Computed values

At the SCAN level, LaFeF6 in Fm-3m (+0.8% biaxial strain in the (110) plane) shows a largest spin moment on one atom of 4.307 μB.
According to hybrid DFT (HSE06), trigonal EuMg2As2 in P-3m1 (ε_biax = -1% in the (0001) plane) has a largest spin moment on one atom of 6.967 μB, an energy relative to the unstrained cell of 1.936 meV/atom and a mean in-plane stress, positive in tension of -1.278 GPa.
At the mTASK level, rhombohedral IrRbF6 in R-3m shows a largest spin moment on one atom of 1.436 μB.
At the mTASK level, trigonal HgMn2Mg3Se6 in P3m1 (remark: not the ground state) shows a largest spin moment on one atom of 4.628 μB.
At the hybrid DFT (HSE06) level, monoclinic GaInCr2O6 in Pm shows a largest spin moment on one atom of 2.628 μB.
According to hybrid DFT (HSE06), rhombohedral ZnErAsO in R-3m has a largest spin moment on one atom of 2.966 μB.
At the DFT (r2SCAN) level, orthorhombic MnSe in Cmc21 shows a largest spin moment on one atom of 4.388 μB.
According to SCAN, monoclinic MnAgO2 in C2/m (remark: not the ground state) has a largest spin moment on one atom of 3.696 μB.